Task: estimate the PET-OMat-S (machine-learned potential) result for hexagonal TiHf2B6 (P6/mmm).
Answer: lowest optical phonon frequency at Γ (imaginary shown as negative) 186.4 cm^-1

Task: estimate the LDA result for orthorhombic AgAl (Pmmn).
Answer: DOS within ~0.4 eV of EF 0.259 states/eV per atom

Task: estimate the optPBE-vdW result for tetragonal RuPtAl2 (P4/mmm).
Answer: θD^el 434.1 K

Q: What does HSEsol give for rhombohedral KIBr2 (R-3m) (remark: without LO-TO splitting)?
A: The highest phonon wavenumber at q = 0 (without LO–TO splitting) is 173 cm^-1.

Q: What does r2SCAN give for Pb3SiGe4 (Pmm2)?
A: The mean separation ⟨d⟩ between silicon and its 4 closest neighbors is 2.546 Å.

Q: What does PBEsol give for trigonal ordered In0.25Al0.75Sb0.25As0.75 (P3m1) (-3% isotropic strain within the (10-10) plane) (remark: without LO-TO splitting)?
A: The highest phonon wavenumber at q = 0 (without LO–TO splitting) is 383 cm^-1.

Task: estimate the LDA result for tetragonal Zr2MoAg (P4/mmm).
Answer: DOS within ~0.2 eV of EF 0.815 states/eV per atom and mean magnitude of the group velocity on the Fermi surface 3.870 10⁵ m/s

Q: What does PBEsol give for monoclinic ordered Sc0.5In0.25Al0.25N (P2/m)?
A: The B0 is 212 GPa.

Task: estimate the HSE06 result for orthorhombic AgCuAu2 (Pmm2) (remark: doubtful: it includes the strain energy of another functional's geometry).
Answer: formation energy per atom -0.03 eV per atom

Q: What does HSE06 give for tetragonal HfPbO4 (I41md)?
A: The volume per atom is 13.1 A^3/atom.

Q: What does M06-SX give for tetragonal ordered Sc0.5In0.5N (P4mm)?
A: The calculated direct band gap is 1.999 eV.

Task: estimate the r2SCAN result for orthorhombic ordered Hg0.5Zn0.5S (Pna21) (+1% isotropic strain within the (001) plane).
Answer: volume per atom 22.8 A^3/atom